First-principles data

Cd substituting for Mg in CaMg2Au2 (I4/mmm) (1 in 10) was studied in r2SCAN+SOC (remark: doubtful: it includes the strain energy of another functional's geometry), where its substitution energy equals 0.30 eV. A neutral Si vacancy (site 2 of 5) in Si5C7 (Pmm2) (48-atom cell) was studied in DFT (PBEsol), where its density of states within about 0.4 eV of the Fermi level equals 0.040 states/eV per atom.